{"formula": "a-InGaZnO4 cooled at a rate of 3 × 10¹² K/s", "case": "O atom (bonded to 3 In and 1 Zn; 3.21 Å from the defect) at interstitial H (charge -1; as a hydroxyl; nearest metals Ga at 2.4 Å, Zn at 2.5 Å, Zn at 2.6 Å, In at 2.7 Å and In at 2.8 Å)", "xc": "HSE06 on r²SCAN geometries", "remark": "such values missed their lab check; a learned potential made the glass; metals trap two of the electrons, and in HSE06 such forms are almost never as stable as charge +1; includes a lasting rearrangement of the glass", "quadrupole coupling C_Q of ¹⁷O [MHz]": 1.80}